DFT results

DFT (r2SCAN) run on NaCu6As3 [No. 162] finished: volume = 17.6 Å³/atom
r2SCAN+rVV10 run on InZrSe3 [No. 164] finished: volume = 27.0 Å³/atom
DFT (r2SCAN) run on Ba2NdZn6 [No. 74] finished: volume = 24.1 Å³/atom
r2SCAN+rVV10 run on RaBa2Br6 [No. 139] finished: volume = 38.4 Å³/atom